Simulation summary

compound	space group	system	functional	result	experimental value
Cd5ZnS5Se	P3m1	-	r2SCAN	lowest optical phonon at the zone centre (negative if imaginary) 25.53 cm⁻¹; mean lattice thermal conductivity at 300 K 9.380 W/(m K); lattice thermal conductivity across the c axis at 300 K 10.44 W/(m K); mean lattice thermal conductivity at 300 K with a single isotope of each element 9.768 W/(m K)	-
Al4NP2Bi	Pmm2, no. 25	-	HSE06	density of states within about 0.2 eV of the Fermi level 0.173 states/eV per atom	-
selenious anhydride	Aea2, no. 41	-	RPA@r²SCAN	formation energy -0.62 eV per atom	SeO2 (P42/mbc): formation enthalpy -225.35 kJ/mol (298 K)
Mg5Zn2O7	I4/mmm	at 2.5 GPa	HSE06	calculated band gap 4.49 eV	-